Computed values

HSE12s predicts that neutral interstitial Se (Seᵢ) in Y₈PSe₄S₃ in R3̄m (32 atoms/cell) has a DOS near E_F (about ±0.4 eV) of 0.312 states/eV per atom. DFT (r2SCAN) predicts that hafnium nickel carbide (Hf₂NiC) in Cmcm has a DOS near E_F (about ±0.2 eV) of 0.386 states/eV per atom. HSE12 predicts that a neutral Ir vacancy in Ba2IrCu in R3m (28-atom cell) has a DOS near E_F (about ±0.4 eV) of 0.428 states/eV per atom. DFT (r2SCAN) predicts that the (001) surface plane of K₂NiF₄ (dipotassium nickel tetrafluoride) in I4/mmm (6.5 Å thick) (remark: not the ground state) has an electron affinity (EA) of 1.77 eV. DFT (r2SCAN) predicts that ordered Mg₀.₂Zn₀.₈Pt (101) in P4/mmm (8.5 Å thick) has a DOS near E_F (about ±0.2 eV) of 0.287 states/eV per atom. hybrid DFT (HSE06) gives titanium phosphide (TiP₄) in Cmmm a DOS near E_F (about ±0.4 eV) of 0.310 states/eV per atom, an isotropic shear modulus μ (Hill approximation) of 72.85 GPa, an E_VRH of 179.9 GPa, a polycrystalline Poisson's ratio ν (Hill average) of 0.235, a polycrystalline P-wave velocity of 7.662 km s⁻¹ and a v_t (polycrystal) of 4.511 km s⁻¹. DFT (r2SCAN) gives Re substituting for W in WAs2 in C2/m (1 in 12) a DOS near E_F (about ±0.4 eV) of 0.364 states/eV per atom. rev-vdW-DF2 gives a substitutional Zr impurity at the Ta site (ZrTa) (next to 8 Co and 4 Ru) in Ta-Ru-Co compound Ta₂Ru₃Co₃ in P4̄m2 (site fraction 1/8) (remark: doubtful: it includes the strain energy of another functional's geometry) a substitution energy E_sub of 0.33 eV. DFT (r2SCAN) predicts that Ni substituting for Fe (site 5 of 5) in Mn2Fe5Co in R3m (5% Ni) has a spin polarization near the Fermi level of -55.82 % and a highest spin magnetic moment among all atomic sites of 3.527 Bohr magnetons. WC gives the (001) surface plane of Hf-In compound HfIn₂ in I4₁/amd (20.1 Å thick) a WF of 3.72 eV. hybrid DFT (HSE06) gives a neutral Zr monovacancy (VZr) (8-fold site) in Sc-Zr-Sn compound ScZr₃Sn₂ in P4̄m2 (24 atoms per supercell, pure elements as reference) (remark: doubtful: it includes the strain energy of another functional's geometry) a defect formation enthalpy ΔH_f of 0.99 eV. DFT (r2SCAN) gives potassium chromium selenide (KCr₅Se₈) in C2/m a theoretical widest DOS gap near the Fermi level E_F of 0.513 eV and a theoretical highest occupied to lowest unoccupied eigenvalue gap of 0.513 eV. DFT (r2SCAN) gives a neutral Ni vacancy (site 1 of 4) in MnFePd2Ni4 in Pmm2 (32-atom cell, from the pure elements) a defect formation enthalpy ΔH_f of 1.66 eV. DFT (PBEsol) gives a (11-20) film of KZnP (about 10 Å thick (on the ordered crystal's own axes)) an a of 5.070 Å, a cell parameter along the b axis of 6.983 Å, an average nearest-neighbor distance ⟨d_NN⟩ of 2.558 Å and a thickness d from the bottommost to the topmost atom of 8.833 Å. HISS gives the (110) surface plane of Fe-Rh-Zn compound Fe₄Rh₅Zn in P4/mmm (8.4 Å thick) a WF of 4.35 eV. DFT (PBEsol) predicts that the (100) surface plane of Ca₂CuO₂Cl₂ (CCOC) in I4/mmm (7.6 Å thick) has a surface energy γ of 0.77 J m-2. DFT (PBEsol) gives Hf₃Zr₂C₂N₃ (110) in I4mm (6.8 Å thick) a DOS near E_F (about ±0.2 eV) of 0.234 states/eV per atom. DFT (PBEsol) gives the W-Pt-Cu compound WPt₂Cu in P4/mmm a DOS near E_F (about ±0.2 eV) of 0.438 states/eV per atom, an average Fermi velocity of 5.925 10⁵ m/s, an isotropic shear modulus μ (Hill approximation) of 120.8 GPa, an E_VRH of 313.9 GPa, an elastic tensor component C11 of 467.9 GPa and an elastic tensor component C12 of 123.4 GPa. PET-MAD-S 1.6 (machine-learned potential) predicts that Y3Zn2Ga in P-3m1 has an average volume per atom of 22.7 Å3/atom. hybrid DFT (HSE06) gives the (110) surface plane of Sc-Pt-Zn compound ScPt₂Zn in P4/mmm (4.7 Å thick) (remark: doubtful: it includes the strain energy of another functional's geometry) a surface energy γ of 1.21 J m-2. PET-OMAD-S (machine-learned potential) predicts that Ag₂SiSeTe₂ in Cmc2₁ has an average volume per atom of 27.5 Å3/atom. DFT (r2SCAN) gives the (112̄0) surface plane of Fe-Pt-Au compound FePt₂Au in R3̄m (4.1 Å thick) a WF of 4.81 eV. DFT (PBEsol) gives potassium chloride (KCl₂) in C2/m an E_f of -1.40 eV atom⁻¹. DFT (LDA) gives a neutral Si vacancy (next to 4 Ge) in Si4CGe3 in P-4m2 (64-atom cell, from the pure elements) (remark: doubtful: it includes the strain energy of another functional's geometry) a defect formation enthalpy ΔH_f of 1.64 eV.